Calculated properties

formula & system & theory & remark & result \\
\hline
the gas-phase reaction Pt(PF3)4 → Pt(PF3)3 + PF3 & - & a collision-limit estimate on r²SCAN-D4//PBE0-D3(BJ) with Lindemann falloff & not checked against measurements & log10 of an upper bound on the rate constant in s⁻¹ (300 °C, in 100 Pa of N2) 6.5 \\
trisilylamine adsorbed on 4H-SiC(0001), with one H on each top Si atom & molecularly adsorbed at 1.02 per nm² & ωB97M-V//r²SCAN+rVV10 & not checked against measurements & adsorption energy (negative if bound) -0.47 eV \\